Calculations on Sr<sub>2</sub>ZnPAs [Cmc2<sub>1</sub>] with mBEEF yield an electron effective mass of 0.22 m_e.

Calculations on Ba<sub>2</sub>InGaO<sub>5</sub> [Cm] (+0.5% biaxial strain in the (001) plane) with mBJ yield an electron effective mass of 0.44 m_e.

With GGA-PBEsol, we obtain for α-UH2O4 (+2% biaxial strain in the (100) plane) (remark: doubtful) an electron effective mass of 3.97 m_e.

Calculations on Al2B2P3Sb [R3m] with GGA-PBEsol yield an electron effective mass of 0.36 m_e.

Calculations on NaIrS<sub>2</sub> [P-3m1] with HISS yield an electron effective mass of 0.41 m_e.

Calculations on NaLi<sub>2</sub>CrF<sub>6</sub> [R-3] with HSE06 (remark: doubtful) yield an electron effective mass of 7.11 m_e.

With r²SCAN, we obtain for Cu2GaAlO4 [P-3m1] (+1.6% biaxial strain in the (0001) plane) an electron effective mass of 0.56 m_e.

With LDA, we obtain for CsRbNaYCl<sub>6</sub> [F-43m] an electron effective mass of 0.84 m_e.

Calculations on potassium lutetium sulfide [P6<sub>3</sub>/mmc] with HSE06 yield an electron effective mass of 0.53 m_e.

Calculations on C4Br6 [C2/m] with PBEsol+D3(BJ) (remark: doubtful) yield an electron effective mass of 1.69 m_e.

With SOGGA11, we obtain for C<sub>8</sub>H<sub>14</sub>O<sub>4</sub> [P1] (remark: doubtful) an electron effective mass of 7.64 m_e.

Calculations on ZnGaAlS<sub>4</sub> [I-4] with r²SCAN yield an electron effective mass of 0.28 m_e.

With GGA-PBEsol, we obtain for ordered CsCaAs<sub>0.5</sub>Sb<sub>0.5</sub> [P4mm] an electron effective mass of 0.22 m_e.

Calculations on orthorhombic barium titanate (+3% shear strain between [010] and [100]) with HSE06 yield an electron effective mass of 0.80 m_e. In the lab, unstrained BaTiO3 (P4mm) shows an electron mass of 6.5 m_e.

With r²SCAN, we obtain for Cd<sub>2</sub>Zr<sub>3</sub>O<sub>8</sub> [C2/m] (+1.5% biaxial strain in the (010) plane) an electron effective mass of 0.49 m_e.

Calculations on Mg<sub>2</sub>MoO<sub>5</sub> [Cmcm] (at 5 GPa) with GLLB-SC yield an electron effective mass of 1.66 m_e.

Calculations on C5H5NO3 [P-1] with HISS yield an electron effective mass of 2.65 m_e.

Calculations on C<sub>12</sub>H<sub>16</sub>CdN<sub>2</sub>S<sub>8</sub> [C2/m] with rVV10 yield an electron effective mass of 1.53 m_e.

With EV93, we obtain for MgBe<sub>4</sub>SSe<sub>4</sub> [R3m] an electron effective mass of 0.42 m_e.

With TASK, we obtain for calcium indate [I4/mmm] an electron effective mass of 0.28 m_e.

Calculations on CuGaSi<sub>2</sub>O<sub>6</sub> [R3] (+1% biaxial strain in the (0001) plane) with TASK yield an electron effective mass of 0.41 m_e.

Calculations on Ta<sub>2</sub>NbPO<sub>10</sub> [Cm] (on the lattice of Ta2NbVO10) with GGA-PBEsol (remark: doubtful) yield an electron effective mass of 1.29 m_e.

With SCAN, we obtain for GaSe<sub>2</sub> [P1] (+2.4% uniaxial strain along [100], other dimensions held) an electron effective mass of 0.25 m_e.

With r²SCAN, we obtain for NaAlSe<sub>2</sub> [I-42d] (-1.6% uniaxial strain along [110]) an electron effective mass of 0.24 m_e.